DFT results

According to DFT-LDA, the (010) facet of Al2In3NP4 (Cm, #8) (d_slab = 7.8 Å) has an EA of 4.27 eV.
According to MACE-MPA-0 (machine-learned potential), a neutral oxygen vacancy (VO) (next to 3 Sn and 1 Zn) in tin zinc oxide Sn2ZnO3 (Pmmn, #59) (24-atom supercell, referenced to the pure elements) (remark: doubtful: it includes the strain energy of another functional's geometry) has a formation energy of 3.15 eV.
According to DFT-LDA, the rubidium lithium fluoride RbLi2F3 (Immm, #71) has a m_h* (harmonic average over directions) of 2.170 m_0.
According to r²SCAN+D3(BJ)+SOC, the (010) facet of LuH2O2Cl (P21/m, #11) (d_slab = 3.5 Å) has an EA of 1.58 eV.